LAK with a full core hole on r2SCAN geometries predicts that the mean spectrum of 8 random O atoms in a-In-Ga-O (cation ratio In:Ga = 1:5) (defect-free, quenched sample 2, 1 eV broadening, energy scale calibrated to ZnO's measured peak) (remark: such values missed their lab check; a learned potential made the glass) has an oxygen K-edge XAS onset (0.25 Mb cross-section threshold) of 532.45 eV, an intensity-weighted mean energy of the O K-edge absorption (528–548 eV) of 538.82 eV, an E_peak (O K-edge XAS, peak 1 of 2) of 534.6 eV and a position of the 2nd of 2 oxygen K-edge absorption peaks of 539.0 eV.
TASK gives N_O near the a-HfO2/a-InGa3Zn2O8 interface (2.3 Å into the amorphous InGa3Zn2O8 from interface 1) (remark: one site in one model; shallow levels aren't counted; includes a wider rearrangement of the stack; a more oxidized form may be more stable; its depth differs with its charge) a q(EF = E_VBM), a-InGa3Zn2O8 of 5 e and an equilibrium defect charge in the n-type limit, EF = EC of amorphous InGa3Zn2O8 of -1 e.
r²SCAN gives a Si vacancy near the interface of a Hf0.5Zr0.5O2/SiO2 stack on Si(001) (7.2 Å into the Si from interface 1, the upper (001) face of Si against SiO2, at a site bonded to 4 Si, Fermi level at the VBM of Si, against Si) (remark: one site in one model; the defect moves or rebonds away from this site; not checked against measurements) a formation energy, charge state -1 of 4.32 eV.
G0W0@ωB97X-D3(BJ)//ωB97X-D3(BJ) predicts that gaseous W(CO)4(PF3) (name: tetracarbonyl(trifluorophosphine)tungsten) (remark: not checked against measurements) has an EB of occupied level 7 (numbered from the HOMO, degenerate levels grouped) of 15.5 eV, an EB of occupied level 8 (numbered from the HOMO, degenerate levels grouped) of 15.8 eV, an EB of occupied level 9 (numbered from the HOMO, degenerate levels grouped) of 16.0 eV, an EB of occupied level 10 (numbered from the HOMO, degenerate levels grouped) of 16.0 eV, an EB of occupied level 11 (numbered from the HOMO, degenerate levels grouped) of 16.1 eV and an EB of occupied level 12 (numbered from the HOMO, degenerate levels grouped) of 16.5 eV.